Computed values

When Nb on Si's site at the Si core of the basal 30° Shockley partial in SiC (P63mc) (4H polytype, Burgers vector 1/3⟨1-100⟩, line along ⟨11-20⟩, glide plane (0001), core structure: glide set, with its core atoms paired along the line, one defect per 12.3 Å of line) is calculated with r²SCAN (remark: this method missed its lab check in Si), the binding energy to the dislocation in charge state +1 (positive = attractive) is 0.78 eV, the binding energy to the dislocation in charge state 0 (positive = attractive) is 1.14 eV and the binding energy to the dislocation in charge state -1 (positive = attractive) is 1.12 eV.